Simulation summary

| Formula | System | Functional | Remark | ΦBn(P↑) − ΦBn(P↓), averaged over both interfaces [eV] | [E(P↑) − E(P↓)]/A [J/m2] |
|---|---|---|---|---|---|
| a shorted capacitor of polar (Pca21) Hf0.5Zr0.5O2 (001) between Ti-ended TiN(111) electrodes | 8 cation planes thick, ordered alloy, rock-salt TiN strained to fit the film, abrupt single-domain model, polarization counted from cubic fluorite, with Hf in place of all the outermost cations at its top interface | LDA on r²SCAN+rVV10 geometries | not checked against measurements | 0.30 | 0.29 |
| shorted FeCAP made of (001)-oriented Pca21 HfO2 and Mo(110) electrodes | 8 cation planes thick, bcc Mo strained to fit the film, abrupt single-domain model, polarization counted from cubic fluorite, with 1/2 H added for each outermost cation at its top interface | PBEsol on r²SCAN+rVV10 geometries | not checked against measurements | 0.00 | -0.15 |
| shorted FeCAP made of (001)-oriented Pca21 Hf0.5Zr0.5O2 and W(110) electrodes | 8 cation planes, ordered alloy film, bcc W strained in-plane to the film, monodomain with abrupt interfaces, P from cubic fluorite, top electrode's first atomic layer swapped entirely for Ta | LDA on r²SCAN+rVV10 geometries | not checked against measurements | -0.22 | 0.55 |
| wurtzite Al0.67Sc0.33N(0001) thin-film capacitor with its top and bottom Pt(111) electrodes shorted together | 8 cation planes thick, ordered alloy with zigzag chains of the rarer cation, fcc Pt strained to fit the film, abrupt single-domain model, with Ga in place of all the outermost cations at its top interface | LDA on r²SCAN+rVV10 geometries | not checked against measurements | 0.09 | -0.54 |